compound; symmetry; method; remark; energy relative to the composition-weighted average of LaTaO4 and LaNbO4 in their Cmc21 forms [meV atom⁻¹]
La2TaNbO8; Cm; r2SCAN+D3(BJ); doubtful: it includes the strain energy of another functional's geometry; 0.431